Simulation summary

With r²SCAN+rVV10, we obtain for a vacuum-separated HfO2 (111) slab containing 5 cation planes and constructed from the non-centrosymmetric orthorhombic structure (space group Pca2_1) (polar axis ∥ c, biaxial strain ε = +3%, uncapped) (remark: not checked against measurements) an effective coordination number in cation layer 1 (counted from the polarization's positive face) of 5.5, an effective coordination number in cation layer 2 (counted from the polarization's positive face) of 6.4, an effective coordination number in cation layer 3 (counted from the polarization's positive face) of 6.3, an effective coordination number in cation layer 4 (counted from the polarization's positive face) of 6.5 and an effective coordination number in cation layer 5 (counted from the polarization's positive face) of 5.5.